PBEsol run on orthorhombic AlTa (space group No. 65), (010) slab, 6.3 Å thick film finished: work function = 4.1 eV
r2SCAN run on zinc-blende GaAs (space group No. 216), (110) slab, 18.4 Å thick film finished: surface energy = 0.7 J/m² [experiment: surface energy 0.86 J/m² (zinc-blende, (110) face)]
PET-MAD-S 1.6+D3(BJ) (machine-learned potential) run on rhombohedral Bi4Te3Se3 (space group No. 166) finished: shear modulus (Hill average) = 17.66 GPa, Young's modulus (Hill average) = 44.96 GPa, elastic constant C11 = 67.55 GPa, elastic constant C12 = 21.66 GPa, elastic constant C13 = 22.18 GPa, elastic constant C33 = 39.29 GPa
r2SCAN run on B6P (space group R-3m), Pb substituting for P, 1 in 4 finished: lattice constant a = 6.101 Å, lattice constant c = 12.02 Å, mean distance from the doped site to its 3 nearest neighbours = 2.143 Å, change in volume per atom = 5.905 %
r2SCAN run on SiO2, thin (100)-oriented layer, thickness t ≈ 8 Å finished: ionization potential = 9.0 eV
LDA run on monoclinic Ge4SSeTe2 (space group No. 6) finished: mean electron effective mass = 0.21 electron masses
r2SCAN run on tetragonal Fe2B, neutral missing B atom (VB), cell size N_atoms = 24 finished: mean outward shift of the defect site's first shell of neighbours = -0.015 Å, largest shift of a host atom = 0.089 Å
PBE run on rutile-type MnF2, Fe dopant on a Mn site (FeMn), on 1 of 8 sublattice sites finished: net spin moment of the cell = 1 μB, largest spin moment on one atom = 4.543 μB
PBEsol run on rhombohedral CuCo (space group No. 166) finished: density of states within about 0.4 eV of the Fermi level = 0.986 states/eV per atom, spin polarisation near the Fermi level = -64.38 %, largest spin moment on one atom = 1.559 μB
PBE run on SnNiCuAg, thin (110)-oriented layer, thickness ≈ 9 Å, Au substituted for the outermost Sn finished: mean distance to the nearest neighbour = 2.600 Å, height between the outermost atoms = 7.377 Å, distance from a replaced site to the nearest atom of the rest of the film = 2.558 Å
PBEsol run on orthorhombic Al2PtCo (space group No. 26), (010) slab, 15.5 Å thick film finished: density of states within about 0.2 eV of the Fermi level = 0.718 states/eV per atom
PBE run on tetragonal NiCoSi4 (space group No. 123), (101) slab, 9.2 Å thick film (remark: doubtful: it includes the strain energy of another functional's geometry) finished: surface energy = 1.2 J/m²